Relaxed structures from a DFT study of SiH2I2 adsorbed on Co/Si-terminated CoSi(100) precovered with 13.7 Si per nm²

They can include metastable forms and reference structures, such as a clean host or a free molecule. Learned potentials proposed many of the starting structures, and made any amorphous part.

A slab (Co48H2I2Si65), relaxed in rev-vdW-DF2 with the first 48 atoms held:
117
Lattice="12.4992 0 0 -3.1248 9.3744 0 0 0 27.5" pbc="T T F"
Co 0 2.219 6
Co 6.25 2.219 6
Co 3.125 5.344 6
Co 9.374 5.344 6
Co 0 8.469 6
Co 6.25 8.469 6
Si 0.983 0 6.055
Si 7.232 0 6.055
Si 4.107 3.125 6.055
Si 10.357 3.125 6.055
Si 0.983 6.25 6.055
Si 7.232 6.25 6.055
Si 4.687 0.58 6.874
Si 10.937 0.58 6.874
Co 2.468 1.562 6.929
Co 8.718 1.562 6.929
Si 1.562 3.704 6.874
Si 7.812 3.704 6.874
Co -0.657 4.687 6.929
Co 5.593 4.687 6.929
Si -1.562 6.829 6.874
Si 4.687 6.829 6.874
Co 2.468 7.812 6.929
Co 8.718 7.812 6.929
Co 4.687 2.468 8.21
Co 10.937 2.468 8.21
Co 1.562 5.593 8.21
Co 7.812 5.593 8.21
Co -1.562 8.718 8.21
Co 4.687 8.718 8.21
Si 0.58 1.562 8.264
Si 6.829 1.562 8.264
Si 3.704 4.687 8.264
Si 9.954 4.687 8.264
Si 0.58 7.812 8.264
Si 6.829 7.812 8.264
Co 5.344 0 9.138
Co 11.594 0 9.138
Si 3.125 0.983 9.084
Si 9.374 0.983 9.084
Co 2.219 3.125 9.138
Co 8.469 3.125 9.138
Si 0 4.107 9.084
Si 6.25 4.107 9.084
Co -0.906 6.25 9.138
Co 5.344 6.25 9.138
Si 3.125 7.232 9.084
Si 9.374 7.232 9.084
Co 0.011 2.222 10.406
Co 6.267 2.22 10.406
Co 3.123 5.333 10.437
Co 9.372 5.336 10.434
Co -0.006 8.46 10.43
Co 6.243 8.455 10.429
Si 0.985 0.015 10.504
Si 7.237 0.011 10.506
Si 4.12 3.123 10.468
Si 10.363 3.135 10.482
Si 0.979 6.241 10.489
Si 7.232 6.24 10.478
Si 4.692 0.584 11.26
Si 10.939 0.589 11.263
Si 1.554 3.69 11.3
Si 7.811 3.68 11.304
Co 5.612 4.697 11.348
Si 4.681 6.846 11.298
Si -1.573 6.855 11.294
Co 2.491 7.806 11.309
Co 8.736 7.801 11.309
Co 2.446 1.575 11.36
Co 8.695 1.572 11.373
Co -0.65 4.704 11.35
Co 4.72 2.451 12.581
Co 10.963 2.466 12.588
Si 3.738 4.606 12.665
Co 1.527 5.504 12.659
Co 7.803 5.494 12.661
Si 0.607 7.762 12.731
Si 6.843 7.757 12.719
Co 4.719 8.745 12.729
Co -1.534 8.771 12.723
Si 9.992 4.642 12.755
Si 0.594 1.607 12.85
Si 6.854 1.589 12.855
Si 3.233 0.922 13.45
Co 2.215 9.286 13.443
Co 8.467 9.27 13.424
Si 9.487 0.924 13.46
Co -0.966 6.299 13.498
Co 5.287 6.281 13.549
Si 9.327 7.141 13.456
Si 3.075 7.189 13.463
Si 6.185 4.035 13.589
Si -0.027 4.071 13.593
Co 2.268 3.083 13.692
Co 8.475 3.11 13.724
Si 2.824 5.229 14.815
Si 8.372 5.228 14.923
Si -0.873 7.943 15.109
Si 5.42 7.907 15.148
Si 0.438 0.123 15.213
Si 6.675 -0.001 15.25
Si 1.113 9.315 15.549
Si 7.383 9.302 15.526
Si 3.451 2.249 15.627
Si 9.725 2.206 15.619
Si -1.87 5.8 15.632
Si 7.423 2.221 15.691
Si 1.147 2.378 15.687
Si -0.875 3.639 15.815
Si 6.136 5.7 15.767
Si 5.452 3.498 15.92
H 0.899 6.225 16.715
H 2.966 7.253 17.64
Si 1.681 6.566 17.936
I 2.187 4.46 19.107
I 0.262 8.067 19.288

A slab (Co48H2I2Si65), relaxed in rev-vdW-DF2 with the first 48 atoms held:
117
Lattice="12.4992 0 0 -3.1248 9.3744 0 0 0 27.5" pbc="T T F"
Co 0 2.219 6
Co 6.25 2.219 6
Co 3.125 5.344 6
Co 9.374 5.344 6
Co 0 8.469 6
Co 6.25 8.469 6
Si 0.983 0 6.055
Si 7.232 0 6.055
Si 4.107 3.125 6.055
Si 10.357 3.125 6.055
Si 0.983 6.25 6.055
Si 7.232 6.25 6.055
Si 4.687 0.58 6.874
Si 10.937 0.58 6.874
Co 2.468 1.562 6.929
Co 8.718 1.562 6.929
Si 1.562 3.704 6.874
Si 7.812 3.704 6.874
Co -0.657 4.687 6.929
Co 5.593 4.687 6.929
Si -1.562 6.829 6.874
Si 4.687 6.829 6.874
Co 2.468 7.812 6.929
Co 8.718 7.812 6.929
Co 4.687 2.468 8.21
Co 10.937 2.468 8.21
Co 1.562 5.593 8.21
Co 7.812 5.593 8.21
Co -1.562 8.718 8.21
Co 4.687 8.718 8.21
Si 0.58 1.562 8.264
Si 6.829 1.562 8.264
Si 3.704 4.687 8.264
Si 9.954 4.687 8.264
Si 0.58 7.812 8.264
Si 6.829 7.812 8.264
Co 5.344 0 9.138
Co 11.594 0 9.138
Si 3.125 0.983 9.084
Si 9.374 0.983 9.084
Co 2.219 3.125 9.138
Co 8.469 3.125 9.138
Si 0 4.107 9.084
Si 6.25 4.107 9.084
Co -0.906 6.25 9.138
Co 5.344 6.25 9.138
Si 3.125 7.232 9.084
Si 9.374 7.232 9.084
Co 0.011 2.222 10.406
Co 6.268 2.219 10.405
Co 3.123 5.334 10.436
Co 9.372 5.335 10.434
Co -0.006 8.46 10.431
Co 6.243 8.455 10.428
Si 0.985 0.015 10.504
Si 7.237 0.011 10.506
Si 4.121 3.123 10.468
Si 10.363 3.135 10.483
Si 0.979 6.242 10.489
Si 7.232 6.24 10.478
Si 4.694 0.583 11.261
Si 10.939 0.588 11.263
Si 1.554 3.691 11.299
Si 7.81 3.679 11.304
Co 5.613 4.697 11.347
Si 4.681 6.845 11.297
Si -1.573 6.855 11.294
Co 2.491 7.807 11.31
Co 8.736 7.8 11.308
Co 2.446 1.576 11.359
Co 8.696 1.571 11.375
Co -0.651 4.705 11.351
Co 4.721 2.451 12.579
Co 10.963 2.465 12.59
Si 3.738 4.606 12.662
Co 1.527 5.505 12.659
Co 7.802 5.493 12.661
Si 0.607 7.763 12.735
Si 6.843 7.755 12.719
Co 4.719 8.742 12.727
Co -1.533 8.773 12.721
Si 0.594 1.607 12.847
Si 9.992 4.641 12.754
Si 6.854 1.586 12.859
Si 3.234 0.922 13.447
Co 2.216 9.286 13.448
Co 8.468 9.268 13.423
Si 9.488 0.92 13.461
Co -0.966 6.298 13.5
Co 5.285 6.28 13.549
Si 9.33 7.139 13.455
Si 3.075 7.191 13.464
Si 6.184 4.035 13.59
Si -0.026 4.071 13.593
Co 2.267 3.084 13.689
Co 8.475 3.108 13.725
Si 2.821 5.229 14.81
Si 8.374 5.228 14.921
Si -0.863 7.932 15.121
Si 5.416 7.913 15.146
Si 0.452 0.117 15.201
Si 3.536 9.368 15.274
Si 7.388 9.297 15.526
Si 9.725 2.2 15.62
Si 3.457 2.26 15.614
Si -1.871 5.797 15.634
Si 1.111 9.315 15.558
Si 7.423 2.216 15.689
Si 1.148 2.375 15.688
Si -0.878 3.635 15.811
Si 6.139 5.703 15.761
Si 5.459 3.5 15.927
I 1.491 6.172 17.941
I -1.02 9.224 18.919
H -1.569 6.022 19.028
Si -0.401 6.881 19.364
H -0.015 6.768 20.795

A slab (Co48H2I2Si65), relaxed in rev-vdW-DF2 with the first 48 atoms held:
117
Lattice="12.4992 0 0 -3.1248 9.3744 0 0 0 27.5" pbc="T T F"
Co 0 2.219 6
Co 6.25 2.219 6
Co 3.125 5.344 6
Co 9.374 5.344 6
Co 0 8.469 6
Co 6.25 8.469 6
Si 0.983 0 6.055
Si 7.232 0 6.055
Si 4.107 3.125 6.055
Si 10.357 3.125 6.055
Si 0.983 6.25 6.055
Si 7.232 6.25 6.055
Si 4.687 0.58 6.874
Si 10.937 0.58 6.874
Co 2.468 1.562 6.929
Co 8.718 1.562 6.929
Si 1.562 3.704 6.874
Si 7.812 3.704 6.874
Co -0.657 4.687 6.929
Co 5.593 4.687 6.929
Si -1.562 6.829 6.874
Si 4.687 6.829 6.874
Co 2.468 7.812 6.929
Co 8.718 7.812 6.929
Co 4.687 2.468 8.21
Co 10.937 2.468 8.21
Co 1.562 5.593 8.21
Co 7.812 5.593 8.21
Co -1.562 8.718 8.21
Co 4.687 8.718 8.21
Si 0.58 1.562 8.264
Si 6.829 1.562 8.264
Si 3.704 4.687 8.264
Si 9.954 4.687 8.264
Si 0.58 7.812 8.264
Si 6.829 7.812 8.264
Co 5.344 0 9.138
Co 11.594 0 9.138
Si 3.125 0.983 9.084
Si 9.374 0.983 9.084
Co 2.219 3.125 9.138
Co 8.469 3.125 9.138
Si 0 4.107 9.084
Si 6.25 4.107 9.084
Co -0.906 6.25 9.138
Co 5.344 6.25 9.138
Si 3.125 7.232 9.084
Si 9.374 7.232 9.084
Co 0.011 2.223 10.406
Co 6.267 2.22 10.406
Co 3.123 5.333 10.437
Co 9.372 5.336 10.434
Co -0.007 8.46 10.43
Co 6.243 8.455 10.429
Si 0.985 0.015 10.504
Si 7.237 0.011 10.506
Si 4.12 3.123 10.468
Si 10.363 3.136 10.482
Si 0.979 6.241 10.489
Si 7.232 6.24 10.478
Si 4.692 0.583 11.26
Si 10.939 0.589 11.263
Si 1.554 3.69 11.3
Si 7.81 3.68 11.304
Co 5.612 4.697 11.348
Si 4.681 6.846 11.298
Si -1.573 6.855 11.294
Co 2.491 7.806 11.309
Co 8.736 7.801 11.309
Co 2.446 1.575 11.36
Co 8.695 1.572 11.373
Co -0.65 4.705 11.351
Co 4.72 2.45 12.581
Co 10.963 2.466 12.588
Si 3.738 4.605 12.665
Co 1.527 5.503 12.659
Co 7.803 5.494 12.661
Si 0.607 7.762 12.731
Si 6.842 7.757 12.719
Co 4.719 8.744 12.729
Co -1.534 8.771 12.723
Si 0.594 1.607 12.85
Si 9.992 4.642 12.755
Si 6.854 1.589 12.855
Si 3.233 0.923 13.449
Co 2.215 9.286 13.443
Co 8.467 9.27 13.424
Si 9.487 0.923 13.459
Co -0.966 6.299 13.499
Co 5.287 6.28 13.548
Si 9.327 7.14 13.455
Si 3.075 7.189 13.463
Si 6.185 4.035 13.589
Si -0.027 4.071 13.593
Co 2.268 3.083 13.692
Co 8.474 3.11 13.724
Si 2.825 5.229 14.814
Si 8.37 5.23 14.924
Si -0.874 7.943 15.109
Si 5.42 7.907 15.148
Si 0.438 0.123 15.213
Si 3.55 9.373 15.251
Si 1.113 9.314 15.549
Si 7.383 9.301 15.526
Si 3.451 2.249 15.627
Si 9.724 2.205 15.618
Si -1.871 5.8 15.633
Si 7.422 2.22 15.691
Si 1.146 2.379 15.687
Si -0.877 3.639 15.815
Si 6.133 5.7 15.768
Si 5.451 3.497 15.921
H 0.899 6.225 16.705
H 2.963 7.257 17.631
Si 1.68 6.567 17.926
I 2.192 4.463 19.098
I 0.255 8.062 19.28

A slab (Co48H2I2Si65), relaxed in rev-vdW-DF2 with the first 48 atoms held:
117
Lattice="12.4992 0 0 -3.1248 9.3744 0 0 0 27.5" pbc="T T F"
Co 0 2.219 6
Co 6.25 2.219 6
Co 3.125 5.344 6
Co 9.374 5.344 6
Co 0 8.469 6
Co 6.25 8.469 6
Si 0.983 0 6.055
Si 7.232 0 6.055
Si 4.107 3.125 6.055
Si 10.357 3.125 6.055
Si 0.983 6.25 6.055
Si 7.232 6.25 6.055
Si 4.687 0.58 6.874
Si 10.937 0.58 6.874
Co 2.468 1.562 6.929
Co 8.718 1.562 6.929
Si 1.562 3.704 6.874
Si 7.812 3.704 6.874
Co -0.657 4.687 6.929
Co 5.593 4.687 6.929
Si -1.562 6.829 6.874
Si 4.687 6.829 6.874
Co 2.468 7.812 6.929
Co 8.718 7.812 6.929
Co 4.687 2.468 8.21
Co 10.937 2.468 8.21
Co 1.562 5.593 8.21
Co 7.812 5.593 8.21
Co -1.562 8.718 8.21
Co 4.687 8.718 8.21
Si 0.58 1.562 8.264
Si 6.829 1.562 8.264
Si 3.704 4.687 8.264
Si 9.954 4.687 8.264
Si 0.58 7.812 8.264
Si 6.829 7.812 8.264
Co 5.344 0 9.138
Co 11.594 0 9.138
Si 3.125 0.983 9.084
Si 9.374 0.983 9.084
Co 2.219 3.125 9.138
Co 8.469 3.125 9.138
Si 0 4.107 9.084
Si 6.25 4.107 9.084
Co -0.906 6.25 9.138
Co 5.344 6.25 9.138
Si 3.125 7.232 9.084
Si 9.374 7.232 9.084
Co 0.011 2.221 10.406
Co 6.267 2.22 10.406
Co 3.124 5.335 10.438
Co 9.372 5.335 10.433
Co -0.005 8.462 10.431
Co 6.243 8.455 10.428
Si 0.985 0.015 10.505
Si 7.237 0.011 10.505
Si 4.119 3.126 10.472
Si 10.363 3.134 10.482
Si 0.98 6.243 10.486
Si 7.231 6.239 10.478
Si 4.696 0.583 11.263
Si 10.939 0.588 11.262
Si 1.557 3.69 11.297
Si 7.809 3.68 11.304
Co -0.65 4.704 11.347
Si 4.682 6.845 11.298
Si -1.572 6.857 11.291
Co 2.492 7.807 11.311
Co 8.737 7.799 11.307
Co 2.448 1.576 11.362
Co 8.695 1.572 11.372
Co 5.606 4.698 11.353
Co 4.722 2.45 12.581
Co 10.962 2.465 12.589
Si 3.737 4.615 12.689
Co 1.523 5.501 12.654
Co 7.805 5.493 12.658
Si 0.611 7.765 12.732
Si 6.845 7.754 12.717
Co 4.721 8.741 12.723
Co -1.529 8.777 12.726
Si 0.594 1.611 12.843
Si 9.994 4.642 12.751
Si 6.854 1.586 12.86
Co 8.471 9.269 13.42
Si 3.24 0.921 13.453
Si 9.484 0.922 13.457
Co -0.959 6.299 13.488
Si 9.333 7.139 13.451
Si 3.083 7.18 13.463
Co 2.22 9.28 13.452
Si 6.186 4.036 13.591
Si -0.03 4.069 13.592
Co 5.288 6.284 13.555
Co 2.27 3.086 13.691
Co 8.478 3.11 13.719
Si 2.719 5.231 14.834
Si 8.385 5.219 14.917
Si -0.857 7.924 15.123
Si 5.426 7.916 15.148
Si 0.472 0.123 15.182
Si 3.547 9.37 15.269
Si 7.388 9.316 15.511
Si 9.732 2.218 15.609
Si 3.47 2.262 15.613
Si -1.852 5.785 15.615
Si 1.121 9.312 15.565
Si 7.43 2.215 15.69
Si 1.163 2.374 15.695
Si -0.857 3.636 15.818
Si 6.159 5.71 15.771
Si 5.472 3.507 15.923
H 8.392 7.335 17.088
Si 8.665 7.137 18.539
I 8.853 4.71 18.931
I -1.783 8.373 19.094
H 7.565 7.654 19.395

A slab (Co48H2I2Si65), relaxed in rev-vdW-DF2 with the first 48 atoms held:
117
Lattice="12.4992 0 0 -3.1248 9.3744 0 0 0 27.5" pbc="T T F"
Co 0 2.219 6
Co 6.25 2.219 6
Co 3.125 5.344 6
Co 9.374 5.344 6
Co 0 8.469 6
Co 6.25 8.469 6
Si 0.983 0 6.055
Si 7.232 0 6.055
Si 4.107 3.125 6.055
Si 10.357 3.125 6.055
Si 0.983 6.25 6.055
Si 7.232 6.25 6.055
Si 4.687 0.58 6.874
Si 10.937 0.58 6.874
Co 2.468 1.562 6.929
Co 8.718 1.562 6.929
Si 1.562 3.704 6.874
Si 7.812 3.704 6.874
Co -0.657 4.687 6.929
Co 5.593 4.687 6.929
Si -1.562 6.829 6.874
Si 4.687 6.829 6.874
Co 2.468 7.812 6.929
Co 8.718 7.812 6.929
Co 4.687 2.468 8.21
Co 10.937 2.468 8.21
Co 1.562 5.593 8.21
Co 7.812 5.593 8.21
Co -1.562 8.718 8.21
Co 4.687 8.718 8.21
Si 0.58 1.562 8.264
Si 6.829 1.562 8.264
Si 3.704 4.687 8.264
Si 9.954 4.687 8.264
Si 0.58 7.812 8.264
Si 6.829 7.812 8.264
Co 5.344 0 9.138
Co 11.594 0 9.138
Si 3.125 0.983 9.084
Si 9.374 0.983 9.084
Co 2.219 3.125 9.138
Co 8.469 3.125 9.138
Si 0 4.107 9.084
Si 6.25 4.107 9.084
Co -0.906 6.25 9.138
Co 5.344 6.25 9.138
Si 3.125 7.232 9.084
Si 9.374 7.232 9.084
Co 0.012 2.222 10.407
Co 6.267 2.22 10.406
Co 3.124 5.335 10.438
Co 9.372 5.335 10.434
Co -0.005 8.461 10.432
Co 6.243 8.455 10.428
Si 0.986 0.014 10.505
Si 7.236 0.011 10.504
Si 4.12 3.126 10.472
Si 10.363 3.136 10.482
Si 0.98 6.244 10.487
Si 7.231 6.239 10.478
Si 4.696 0.583 11.264
Si 10.938 0.589 11.259
Si 1.558 3.691 11.297
Si 7.808 3.68 11.304
Si 4.681 6.845 11.297
Si -1.572 6.856 11.294
Co 2.491 7.807 11.313
Co 8.738 7.797 11.305
Co 2.449 1.576 11.36
Co 8.695 1.572 11.369
Co -0.651 4.706 11.35
Co 5.607 4.697 11.352
Co 4.722 2.45 12.581
Co 10.964 2.466 12.589
Si 3.737 4.615 12.689
Co 1.523 5.502 12.656
Co 7.804 5.493 12.66
Si 0.61 7.762 12.737
Si 6.844 7.756 12.715
Co 4.719 8.742 12.721
Co -1.529 8.774 12.723
Si 0.596 1.609 12.84
Si 9.993 4.641 12.752
Si 6.854 1.586 12.859
Si 9.484 0.922 13.45
Co 8.471 9.271 13.409
Si 3.239 0.92 13.452
Co -0.963 6.297 13.502
Si 9.331 7.141 13.454
Si 3.083 7.181 13.464
Co 2.22 9.28 13.456
Si 6.187 4.034 13.591
Si -0.028 4.068 13.591
Co 5.287 6.284 13.551
Co 2.268 3.085 13.687
Co 8.478 3.108 13.72
Si 2.716 5.229 14.834
Si 8.387 5.224 14.918
Si -0.862 7.929 15.127
Si 5.424 7.913 15.148
Si 0.458 0.119 15.185
Si 3.546 9.369 15.277
Si 7.385 9.31 15.501
Si 9.733 2.211 15.61
Si 3.464 2.263 15.612
Si -1.858 5.792 15.641
Si 1.119 9.315 15.566
Si 7.431 2.217 15.693
Si 1.157 2.371 15.686
Si -0.862 3.634 15.818
Si 6.154 5.707 15.759
Si 5.469 3.505 15.926
H 8.426 7.18 17.399
Si 8.378 7.76 18.771
I 0.837 0.011 18.984
I 6.183 8.822 19.089
H 8.55 6.73 19.831
